Calculated properties

[r²SCAN+rVV10] hydroxylated α-cristobalite SiO₂(101) (single silanols, 4.9 OH/nm²), band of the symmetric C-H stretch of CH3 bonded to O (2 modes per cell) at the reacting site after the step O-Hf(OMe)3* + H2O → O-Hf(OH)(OMe)2* + MeOH (earlier: Hf(OMe)4 monomer binds at O-H and loses OMe as MeOH), cell area 1.6 nm² (remark: such values missed their lab check in r2SCAN+rVV10; the product may have lower forms): mean harmonic wavenumber weighted by IR intensity = 2984 cm-1, Morse estimate of the anharmonic vibrational wave number = 2852 cm-1, harmonic band position after H → D exchange = 2136 cm-1